At the r²SCAN on HSE06 geometries level, F on O's site next to a vacancy of O in monoclinic ZrO2 (P21/c) (charge 0, spin 1/2, on the O site with 4 Zr at a mean 2.21 Å and the O site with 3 Zr at a mean 2.09 Å, about C1 symmetry, nucleus: Zr with 6 O at 2.06 to 2.26 Å, 3.34 Å from the atom with the most spin) (remark: hardly checked against measurements for such a metal; much of the isotropic part may be the PAW potential's error; the isotropic part is numerically unsure by about 3 MHz; the orbital term is left out, and may be large; the isotropic part lacks core polarization; in a test radical the isotropic part was over 25% off the all-electron value) shows an isotropic ⁹¹Zr hyperfine coupling a of -14.5 MHz.